TASK predicts that an O vacancy with added 2 H near the interface of SiO2 on the polar faces of 4H-SiC (0.7 Å into a-SiO2 from interface 2, SiO2/4H-SiC(000-1) (C face)) (remark: one site in one model; one charge is only metastable; the passivant doesn't stay bonded at the defect; its depth differs with its charge; the same calculation in HSE06 missed its lab check) has a transition level above valence band of 4H-SiC (+2/0) of -1.57 eV and a transition level above valence band of 4H-SiC (+1/0) of -4.64 eV.
RPBE-D3//r2SCAN+rVV10 gives NH2 on the α-cristobalite SiO2(101) facet with 4.9 Cl atoms per nm² (coverage 0.61 per nm², reacted: its N on 1 Si, Cl came loose from the slab, and in the surface 1 Si-Cl bond opened) (remark: not checked against measurements; other products may be lower) a reactive adsorption energy from the gas (negative if exothermic) of -0.76 eV.
HSE06 ΔSCF on r2SCAN+rVV10 geometries gives a surface Al atom (bonded to 3 O, and to O of the adsorbate; 0.3 Å above the adsorbate-free surface's top heavy atom; one of 3 alike) beside intact adsorbed Ti(OMe)4 on bare α-Al2O3(0001) (coverage 0.73 per nm²) (remark: its lab check passed, but had no case like this) a core-level Al 2p3/2 binding-energy shift (relative to the substrate's own line) of -0.07 eV.
HSE06 hybrid DFT gives a near-interface interstitial H atom in the Si3N4-on-GaN(1-100) stack (0.0 Å deep on the GaN side of interface 2, q = +1 bonds to 1 N, q = -1 bonds to 1 Si) (remark: one site in one model; one charge is only metastable; its depth differs with its charge; this method missed its lab check) a transition level above valence band of GaN (+1/-1) of 3.48 eV, a transition level below conduction band of GaN (+1/-1) of -0.27 eV, a transition level above valence band of amorphous Si3N4 (+1/-1) of 2.46 eV and a transition level below conduction band of amorphous Si3N4 (+1/-1) of 1.99 eV.
r2SCAN meta-GGA gives an In atom (bonded to 6 O at 2.06 to 2.39 Å) in amorphous 2:3:1 indium-gallium-zinc oxide (quenched structure 5, no defects) (remark: such values missed their lab check, which had only other elements; a learned potential made the glass) a quadrupole coupling C_Q of ¹¹⁵In of 147 MHz and a field-gradient asymmetry η of 0.41.
PBEsol ΔSCF on HSE06 geometries gives a Si atom (bonded to 1 H at 1.48 Å, 2 O at 1.64 to 1.65 Å and 1 Si at 2.31 Å; bonded to the added H; 0.2 Å into the Si0.5Ge0.5 from the interface) at interstitial H (charge 0; spin moment 1 μB; 0.6 Å into the amorphous SiO2 from the interface) in a stack of SiO2/Si0.5Ge0.5(001) system with the in-plane lattice parameter fixed to that of Si (remark: atoms' shifts narrowly missed their lab check; one small model of the interface; the alloy is an ordered stand-in; the mean of any spin-split line; includes a wider rearrangement of the stack; the frozen core made Si's shifts 12% too large in test molecules) a core-level Si 2p binding-energy shift (relative to the mean line inside the Si0.5Ge0.5 without the defect) of 1.70 eV.
LC-ωPBE-D3(BJ)/SMD//B3LYP-D4 gives the aqueous cleavage of the Si-Si bond of SiF3-SiH2PH2 (a cluster model of phosphorus-doped silicon) by HF2⁻ (3 further explicit waters, etchant at 1 mol/L, an alternative to the lowest path found, associative path) (remark: this method missed its lab check; rough, as a constrained structure stands in for a saddle) a Gibbs energy barrier at 25 °C (largest rise from the reactants or any minimum reached first) of 75.4 kJ/mol.
r2SCAN meta-GGA gives the Zr_Sc–N_O center in cubic Sc2O3 [Ia-3] (-2 charge state, on the scandium site with 6 oxygen neighbors between 2.08 and 2.16 Å) (remark: such values missed their lab check, which had only other elements) an initial-state Sc 2p binding-energy shift from the perfect crystal (one atom 2.4 Å from the defect's centre) of -0.82 eV, an initial-state Sc 2p binding-energy shift from the perfect crystal (one atom 2.5 Å from the defect's centre) of -0.84 eV, an initial-state Sc 2p binding-energy shift from the perfect crystal (one atom 2.6 Å from the defect's centre) of -0.71 eV, an initial-state Sc 2p binding-energy shift from the perfect crystal (one atom 3.5 Å from the defect's centre) of -0.55 eV, an initial-state Sc 2p binding-energy shift from the perfect crystal (mean over 2 atoms 3.6 Å from the defect's centre) of -1.02 eV and an initial-state Sc 2p binding-energy shift from the perfect crystal (one atom 4.0 Å from the defect's centre) of -0.63 eV.
RPBE//r2SCAN+rVV10 gives the ligand transfer F* + SiCl(CH3)3 → Cl* + SiF(CH3)3, which hands Cl to a top Hf atom (originally bonded to 5 F and 1 O) on F-covered amorphous HfO2 (6.7 F atoms/nm²) (1.19 nm² slab cell) (remark: r2SCAN+rVV10 missed its lab check on barriers; one patch of a glass that a learned potential made; the barrier may be largely the molecule's release from another site; the surface is metastable, as it has a lower form) an activation barrier (from the adsorbed state) of 0.96 eV, a transition-state energy (relative to the separated reactants) of 1.01 eV and a reverse barrier (from the adsorbed products) of 0.81 eV.
DD-PBE0 on HSE06 geometries predicts that the N_O–N_O center in anatase TiO2 (charge +1, spin 1/2, about Cs symmetry, nucleus: O with 3 Ti at 1.92 to 1.99 Å, 2.9 Å from the atom with the most spin, mean of 2 alike) (remark: this charge is never the stable one) has an isotropic ¹⁷O hyperfine coupling a of -2.49 MHz, an axial ¹⁷O hyperfine coupling b (A∥ = a + 2b) of -2.56 MHz, a quadrupole coupling eQVzz/h of ¹⁷O of -1.03 MHz and a net spin on the atom (in its Voronoi cell) of 0.019 electrons.
B3LYP-D4/C-PCM with no outer waters gives [Sc(H3SiO4)(OH)(H2O)4]+ in water (octahedral, singlet, ligand bound by 1 O, protonated at O ×3; ligand, in any protonation state: silicate) (remark: a structure keeps a stray imaginary mode) a highest harmonic wavenumber of 3838 cm-1.
transition-state theory on r2SCAN+rVV10 gives a single Mn adatom on 3%-biaxially-tensile-strained graphene (remark: this method missed its lab check on barriers) a rate per path of hopping in the easiest direction (25 °C) of 1.9e+10 s⁻¹ and a rate per path of hopping in the easiest direction (100 °C) of 5.2e+10 s⁻¹.